1. ordered Cs0.5K0.5CdAs (P4mm): r2SCAN conduction-band effective mass 0.11 m₀
2. CsKLiSb (R3m): SCAN+rVV10 conduction-band effective mass 0.18 m₀
3. Pb4SnSe2Te3 (R3m): TM (remark: doubtful) conduction-band effective mass 0.14 m₀
4. ZnHfS3 (R-3c): r2SCAN+D3(BJ)-ATM conduction-band effective mass 0.42 m₀
5. BeAg2Br4 (I-42m): SCAN+rVV10 conduction-band effective mass 0.30 m₀
6. Al4TiSnO10 (Amm2): r2SCAN+D3(BJ)-ATM conduction-band effective mass 4.32 m₀
7. CaCu2SiO4 (I-42m): optB88-vdW conduction-band effective mass 0.41 m₀
8. Ra2SO (Imm2): LDA conduction-band effective mass 0.24 m₀
9. Au2GeSe3 (Cc): PBEsol conduction-band effective mass 0.30 m₀
10. Fr2TlInBr6 (Fm-3m): r2SCAN+SOC conduction-band effective mass 0.32 m₀
11. ordered Mg0.75Hg0.25O (C2/m): HLE17 conduction-band effective mass 0.32 m₀
12. AgScSnO4 (I-4): HSE06 conduction-band effective mass 0.55 m₀
13. ordered CuIn0.5Al0.5SSe (P1): TM conduction-band effective mass 0.14 m₀
14. Zn4S2SeTe (P-4m2): HSE06 conduction-band effective mass 0.17 m₀
15. K2Cd2SPo2 (C2/m): PBEsol conduction-band effective mass 0.11 m₀
16. CsBa2TlI6 (R3): PBEsol (remark: doubtful) conduction-band effective mass 1.36 m₀
17. CsK2Br3 (P-3m1): LDA conduction-band effective mass 0.36 m₀
18. LaAlSeS (Pm): r2SCAN conduction-band effective mass 0.46 m₀
19. BaO3 (Aea2): r2SCAN conduction-band effective mass 1.25 m₀
20. half-Heusler LiCaP: LDA conduction-band effective mass 0.63 m₀
21. KRbSiF2Cl4 (Cm): WC conduction-band effective mass 0.77 m₀
22. ordered Ti0.5Zr0.5S1.5Se0.5 (Cm): rVV10 (remark: doubtful: the gap is so narrow that the bands may be inverted) conduction-band effective mass 0.65 m₀
23. YAgSSe (R-3m): r2SCAN conduction-band effective mass 0.34 m₀
24. Cu3In2RhO6 (C2/m): PBEsol conduction-band effective mass 0.59 m₀
25. AlGa2PSb2 (I-4m2): HLE17 conduction-band effective mass 0.06 m₀
26. Li5YO4 (C2/m): PBEsol conduction-band effective mass 0.65 m₀
27. KAgO2 (C2/m): r2SCAN conduction-band effective mass 0.89 m₀
28. ordered GeS1.5Se0.5 (P-3m1): r2SCAN+D3(BJ) conduction-band effective mass 0.38 m₀
29. KLaTi2O6 (Imm2): r2SCAN conduction-band effective mass 0.91 m₀
30. K2CaSnO4 (P2/m): r2SCAN conduction-band effective mass 0.36 m₀
31. Li2GeO3 (P212121): r2SCAN+D3(BJ) conduction-band effective mass 0.51 m₀
32. ordered Mg0.25Zn0.25Cd0.5S0.5Se0.5 (Pm): r2SCAN conduction-band effective mass 0.17 m₀